Simulation summary

* HfCoSi in F-43m: DFT (PBEsol) magnetization M 0.26 μB/atom
* monoclinic ordered Sn0.5Ge0.5Te in Cm, (010)-oriented surface, 6.4 Å film: DFT (PBEsol) electron affinity χ 4.26 eV
* tetragonal Cs2PbGeIBr5 in I4mm: DFT (PBEsol) ΔH_f -1.29 eV/atom
* orthorhombic HfZrTi2O8 in Pmmm: vdW-DF-cx calculated energy band gap 1.87 eV
* eta-AuSn4 in Ccce, (110)-oriented surface, 8.5 Å film: DFT (r2SCAN) calculated energy band gap 0.00 eV
* tetragonal ordered Sn0.5Ge0.5Se2 in I-4, Sn-site Fe, 1 in 5: PET-OMat-S (machine-learned potential) energy of substitution 1.23 eV
* YTiSi in P4/nmm, (100) surface, 8.1 Å film: BLYP (remark: doubtful: it includes the strain energy of another functional's geometry) surface energy σ 1.35 J m-2
* hexagonal TaGeC2 in P6_3mc, (10-10)-oriented surface, 11.3 Å film: DFT-LDA electronic density of states near the Fermi level (within about 0.2 eV) 0.310 states/eV per atom